Calculated properties

## La(Hf) substitutional point defect at the 180° domain wall with (110) wall plane in FE orthorhombic Pca2_1 Hf0.5Zr0.5O2, with the tetragonal pattern reversed and the polar layers in register, cations ordered in planes that alternate along c, charge -1, defect at (0.5, 0.5, 0) of the non-polar parent's cell, one defect per 74 Å² of wall
r2SCAN on r2SCAN+rVV10 geometries results
remark: not checked against measurements; uncorrected for its images' field, which can attract the wall
defect–domain-wall binding energy (positive = attractive): 0.341 eV
magnitude of the energy change of the defect from one domain to the other: 0.000 eV

## hydrolysis of the Ge-Ge bond in Ge(GeH3)2(OH)-GeH3 (a cluster model of germanium) in aqueous solution, adduct-free direct route in pure H₂O, 3 explicit waters in addition to the reactants
LC-ωPBE-D3(BJ)/SMD//B3LYP-D4 results
remark: this method missed its lab check; in ωB97M-V/SMD it lies below a neighboring minimum, so is no barrier from that side
ΔG of TS2 vs. separated reactants (H transfer, 25 °C): 131.3 kJ/mol

## third transition state in the aqueous cleavage of the Si-O bond of Si(OSiH3)(OH)2-OSiH3 (a cluster model of SiO2) by HF with acetic acid, 3 further explicit waters, etchant at 1 mol/L, its parts already together, associative path; at this point: Si-O breaks
B3LYP-D4/C-PCM results
Si(central)–O(leaving) bond length: 2.265 Å
imaginary-mode frequency ν_i (magnitude): 124 1/cm

## gaseous NiF2⁺, quartet, cation of: nickel difluoride
ωB97X-D3(BJ) results
harmonic normal-mode frequency no. 1 of 4 counted from the lowest: 120 1/cm
harmonic normal-mode frequency no. 2 of 4 counted from the lowest: 124 1/cm
harmonic normal-mode frequency no. 3 of 4 counted from the lowest: 744 1/cm
harmonic normal-mode frequency no. 4 of 4 counted from the lowest: 924 1/cm

## Ni2Si in Pnma, (110) surface, outer planes as cut: Ni/Si/Si/Ni at depths of 0.0/0.1/0.4/0.5 Å, axes: 5.0 × 3.7 × 7.0 Å
r2SCAN+rVV10//rev-vdW-DF2 results
remark: not checked against measurements
work function: 4.88 eV
measured: Ni2Si (Pnma): work function 4.79 eV (polycrystal)

## the aqueous cleavage of the Si-Si bond of SiH2(OH)-SiH2OH (a cluster model of silicon) by HF, 3 further explicit waters, etchant at 1 mol/L, associative path
LC-ωPBE-D3(BJ)/SMD//B3LYP-D4 results
remark: this method missed its lab check; the change with temperature is unreliable
log10(k_Eyring/s⁻¹) per bond at 80 °C with 1 mol/L etchant: -1.1

## 3-hexyne adsorbed on β-Si3N4(0001) with 6.0 F and 6.0 NH per nm², undissociated, 0.67 molecules/nm²
r2SCAN+rVV10 results
deformation energy of the substrate: 0.01 eV
adsorbate contribution to the deformation energy: 0.01 eV
adsorbate-surface interaction energy E_int at the adsorbed geometry: -0.57 eV
nonlocal vdW term of the adsorption energy: -0.37 eV

## H interstitial defect near the Al2O3–Al0.25Ga0.75N(0001) interface, Ga-face (0001) Al0.25Ga0.75N/amorphous Al2O3 interface 1, 3.8 Å on the a-Al2O3 side, bonded to 1 O in charge state +1, to 2 Al in charge state -1
HSE06 results
remark: one site in one model; shallow levels aren't counted; its depth differs with its charge
stable defect charge at E_F − E_V = 0, with E_V that of Al0.25Ga0.75N: 1 e
stable charge q at the Al0.25Ga0.75N conduction-band edge Fermi level position: -1 e

## TiO2 (anatase, 8 f.u.) with 1 of the Ti sites occupied by Mg and 1 of the O sites vacant, lowest-energy configuration found, zero stress, space group Cm, ideal anatase axes with a ≤ b
PBEsol results
remark: not checked against measurements; the anatase cell is probably only metastable; an anion lies between two sites, so this means little; includes local shifts around the defects
average polar displacement of Ti along a: 0.000 Å
mean polar off-centring of titanium along the b axis: 0.024 Å
c component of the average Ti polar displacement: 0.001 Å

## Si–Si pair (neutral atoms, isolated), collision treated classically, repulsive wall only, lowest state found, as a function of relative translational energy
scalar-relativistic CCSD(T) results
remark: not checked against measurements
σ_MT(E = 100 eV): 2.73 Å²
σ_MT(E = 300 eV): 1.46 Å²
σ_MT(E = 1000 eV): 0.677 Å²
σ_MT(E = 3000 eV): 0.268 Å²

## an isolated pair of neutral O and Tc atoms, lowest electronic state found, classical scattering by the repulsive part of the potential, by centre-of-mass energy
scalar-relativistic PBE0 results
remark: not checked against measurements
σ_MT(E = 100 eV): 2.44 Å²
σ_MT(E = 300 eV): 1.55 Å²
σ_MT(E = 1000 eV): 0.802 Å²
σ_MT(E = 3000 eV): 0.363 Å²

## rutile phase of TiO2, (101) film strained 25% of the way to the lattice of RuO2, space group P21/c, the ideal rutile cell's axes, single domain at 0 K and fixed strain
LDA results
remark: the same calculation in r2SCAN+rVV10 missed its lab check; functionals disagree over twofold along one direction; undoped rutile TiO2 comes out much too soft
average static dielectric constant: 220
static k value in the film thickness direction: 278
zero-frequency relative permittivity along a: 192
static dielectric constant along b: 172
zero-frequency relative permittivity for E ∥ c: 296

## interstitial H in amorphous Ga2O3, 180-atom sample no. 6, Fermi level at the conduction band minimum, against ½H2
DD-PBE0 results
remark: a learned potential made the glass; not checked against measurements; includes a lasting rearrangement of the glass
formation energy at the energetically preferred site for a hydroxyl beside a pair of trapped electrons, net charge -1: -0.66 eV

## a-TiO2 with an OH site density of 4.1 sites/nm², reaction O-H* + Ru(EtCp)2 → O-Ru(EtCp)* + EtCpH (Ru(EtCp)2 = bis(ethylcyclopentadienyl)ruthenium) at a full inhibitor layer of bis(dimethylamino)dimethylsilane (bound by SiMe2(NMe2)2 + H* → SiC4H12N* + C2H7N; 2.0 per nm²), less one molecule per cell,, 1.46 nm² periodic slab model
optB88-vdW//r2SCAN+rVV10 results
remark: not checked against measurements; from a constrained structure, not a true saddle; one patch of a glass that a learned potential made
transition-state energy relative to the separated reactants: -0.08 eV
activation energy from the adsorbed state: 1.19 eV
ΔE_TS, inhibited minus uninhibited surface, each at its best site: -0.11 eV

## non-polar Pbcn phase of Hf0.5Zr0.5O2 with 6.25% of the cations replaced by Sc and 1.56% of the O sites vacant for charge compensation, zero stress, one Hf15Zr15Sc2O63 special quasirandom structure (SQS)
r2SCAN results
remark: not checked against measurements
ΔE vs. Pca2_1: 65.8 meV per formula unit

## gaseous GaH2Cl, name: chlorodihydridogallium
B2GP-PLYP-D3(BJ)//ωB97X-D3(BJ) results
remark: not checked against measurements
adiabatic ionization potential: 10.64 eV
electron affinity (vertical): 0.14 eV
adiabatic electron affinity EA_ad: 0.66 eV
first VDE of the corresponding monoanion: 1.64 eV